AuNi on a HfO2 substrate
functional: DFT-r2SCAN
remark: a learned potential made the glass
work function of the metal surface exposed by separating the interface: 4.837 eV
work of adhesion Wad for rigid separation: 1.044 J/m²

crystalline TiAlN2 on a ZrO2 substrate, interfacial oxygen 7 nm⁻²
functional: DFT-r2SCAN
remark: a learned potential made the glass
work function of the metal surface exposed by separating the interface: 6.512 eV

Cu3W on a ZrO2 substrate
functional: DFT-r2SCAN
remark: a learned potential made the glass
work function of the metal surface exposed by separating the interface: 4.157 eV
work of adhesion Wad for rigid separation: 1.450 J/m²

AlSb on an Al2O3 substrate
functional: DFT-r2SCAN
remark: a learned potential made the glass
work function of the metal surface exposed by separating the interface: 4.192 eV
work of adhesion Wad for rigid separation: 1.518 J/m²

crystalline Ir3Zr on a HfO2 substrate, interfacial oxygen 2 nm⁻²
functional: DFT-r2SCAN
remark: a learned potential made the glass
work function of the metal surface exposed by separating the interface: 4.651 eV
work of adhesion Wad for rigid separation: 3.435 J/m²

crystalline Ni3Al on a HfO2 substrate
functional: DFT-r2SCAN
remark: a learned potential made the glass
work function of the metal surface exposed by separating the interface: 4.734 eV
work of adhesion Wad for rigid separation: 1.651 J/m²

crystalline W3TiN4 on a HfSiO4 substrate, interfacial oxygen 4.5 nm⁻²
functional: DFT-r2SCAN
remark: a learned potential made the glass
work function of the metal surface exposed by separating the interface: 5.537 eV

largely disordered Ni3Sr on amorphous Al2O3 with 2 O/nm² between them
functional: DFT-r2SCAN
remark: a learned potential made the glass
work function of the metal surface exposed by separating the interface: 2.590 eV
work of adhesion Wad for rigid separation: 2.643 J/m²

crystalline AgPt on amorphous Al2O3 with 7 O/nm² between them
functional: DFT-r2SCAN
remark: a learned potential made the glass
work function of the metal surface exposed by separating the interface: 5.591 eV
work of adhesion Wad for rigid separation: 1.945 J/m²

largely disordered Y3Mo on a ZrO2 substrate, interfacial oxygen 4.5 nm⁻²
functional: DFT-r2SCAN
remark: a learned potential made the glass
work function of the metal surface exposed by separating the interface: 3.109 eV

crystalline MoAlN2 on an Al2O3 substrate, interfacial oxygen 2 nm⁻²
functional: DFT-r2SCAN
remark: a learned potential made the glass
work function of the metal surface exposed by separating the interface: 4.578 eV
work of adhesion Wad for rigid separation: 3.586 J/m²

NbRu on a ZrO2 substrate
functional: DFT-r2SCAN
remark: a learned potential made the glass
work function of the metal surface exposed by separating the interface: 4.037 eV
work of adhesion Wad for rigid separation: 3.122 J/m²

largely disordered NiZr on a HfSiO4 substrate
functional: DFT-r2SCAN
remark: a learned potential made the glass
work function of the metal surface exposed by separating the interface: 3.363 eV
work of adhesion Wad for rigid separation: 2.700 J/m²

largely disordered Pb3Ni on amorphous HfSiO4 with 7 O/nm² between them
functional: DFT-r2SCAN
remark: a learned potential made the glass
work function of the metal surface exposed by separating the interface: 3.745 eV

MoRu on a HfSiO4 substrate
functional: DFT-r2SCAN
remark: a learned potential made the glass
work function of the metal surface exposed by separating the interface: 4.106 eV
work of adhesion Wad for rigid separation: 1.464 J/m²

crystalline MoNbN2 on a HfSiO4 substrate, interfacial oxygen 7 nm⁻²
functional: DFT-r2SCAN
remark: a learned potential made the glass
work function of the metal surface exposed by separating the interface: 6.046 eV

crystalline Mo3HfN4 on amorphous HfO2
functional: DFT-r2SCAN
remark: a learned potential made the glass
work function of the metal surface exposed by separating the interface: 3.290 eV
work of adhesion Wad for rigid separation: 2.406 J/m²

crystalline AlTc on a ZrO2 substrate
functional: DFT-r2SCAN
remark: a learned potential made the glass
work function of the metal surface exposed by separating the interface: 4.515 eV
work of adhesion Wad for rigid separation: 2.251 J/m²

crystalline Hf3TiN4 on amorphous ZrO2
functional: DFT-r2SCAN
remark: a learned potential made the glass
work function of the metal surface exposed by separating the interface: 2.658 eV
work of adhesion Wad for rigid separation: 3.069 J/m²

Zr3Ga on a ZrO2 substrate
functional: DFT-r2SCAN
remark: a learned potential made the glass
work function of the metal surface exposed by separating the interface: 3.457 eV
work of adhesion Wad for rigid separation: 3.851 J/m²

crystalline Al on a HfSiO4 substrate
functional: DFT-r2SCAN
remark: a learned potential made the glass
work function of the metal surface exposed by separating the interface: 4.129 eV
work of adhesion Wad for rigid separation: 1.353 J/m²

crystalline Nb3VC4 on a HfO2 substrate, interfacial oxygen 2 nm⁻²
functional: DFT-r2SCAN
remark: a learned potential made the glass
work function of the metal surface exposed by separating the interface: 5.573 eV
work of adhesion Wad for rigid separation: 2.934 J/m²

crystalline Sc3Hf on amorphous HfO2 with 7 O/nm² between them
functional: DFT-r2SCAN
remark: a learned potential made the glass
work function of the metal surface exposed by separating the interface: 3.225 eV
work of adhesion Wad for rigid separation: 3.173 J/m²

Cu3Fe on a ZrO2 substrate
functional: DFT-r2SCAN
remark: a learned potential made the glass
work function of the metal surface exposed by separating the interface: 4.257 eV
work of adhesion Wad for rigid separation: 1.246 J/m²